Calculated properties

[DFT (r2SCAN)] Br2 Ca1 in C2/c, No. 15: net magnetic moment = 0.00 μB/atom
[DFT (r2SCAN)] Cs2 Mo1 O4 in Fd-3m, No. 227: net magnetic moment = 0.00 μB/atom
[DFT (r2SCAN)] Cu1 Ga1 Y1 in Pnma, No. 62: net magnetic moment = 0.00 μB/atom
[DFT (r2SCAN)] P1 Rh3 S4 in Cc, No. 9: net magnetic moment = 0.00 μB/atom
[DFT (r2SCAN)] Ge2 Y2 Zr1 in P4/mbm, No. 127 (remark: the magnetic order is undecided): net magnetic moment = 0.00 μB/atom
[DFT (PBE)] Ni5 Pd1 Ti2 in Cmcm, No. 63: net magnetic moment = 0.00 μB/atom
[r2SCAN+rVV10] Al1 Li1 Ni2 O6 in C2/m, No. 12: net magnetic moment = 0.00 μB/atom
[r2SCAN+U] Cr2 F3 O3 in R3, No. 146 (remark: the magnetic order is undecided): net magnetic moment = 0.38 μB/atom
[DFT (PBE)] NaGd3N2F4 in C2/m: net magnetic moment = 0.00 μB/atom
[vdW-DF-cx] Ba1 Mg4 Sb2 Sn1 in R-3m, No. 166: net magnetic moment = 0.00 μB/atom
[DFT (PBE)] Ta2Ni2BP in Pmc21: net magnetic moment = 0.00 μB/atom
[r2SCAN+rVV10] Mn1 O4 Sb1 in I4_1md, No. 109: net magnetic moment = 0.67 μB/atom
[r2SCAN+rVV10] K2AgAuBr6 in P21/c: net magnetic moment = 0.00 μB/atom
[DFT (PBE)] Ag2 Cl4 Ni1 in Cmmm, No. 65: net magnetic moment = 0.00 μB/atom
[DFT (PBE)] F1 O3 Tc1 in P2_1/c, No. 14: net magnetic moment = 0.00 μB/atom
[DFT (r2SCAN)] B1 Na1 O5 U1 in P6_3/mmc, No. 194: net magnetic moment = 0.00 μB/atom
[hybrid DFT (HSE06)] Be1 O5 Sm2 Sr1 in C222_1, No. 20 (remark: 4f moments left out): net magnetic moment = 0.00 μB/atom
[r2SCAN+U+rVV10] Al1 Mo1 O3 in R-3, No. 148: net magnetic moment = 0.00 μB/atom
[r2SCAN+U] Li2 Ni2 O7 Tc2 in C2/m, No. 12: net magnetic moment = 0.00 μB/atom
[DFT (r2SCAN)] LiPd2GaO6 in C2: net magnetic moment = 0.00 μB/atom
[DFT (r2SCAN)] LiYZrO4 in P2/c: net magnetic moment = 0.00 μB/atom
[DFT (r2SCAN)] Sr3Sm4O9 in C2/m (remark: 4f moments left out): net magnetic moment = 0.00 μB/atom
[DFT (r2SCAN)] NaBC5 in Imm2: net magnetic moment = 0.00 μB/atom
[DFT (r2SCAN)] O8 S1 Se1 Th1 in I-4m2, No. 119: net magnetic moment = 0.00 μB/atom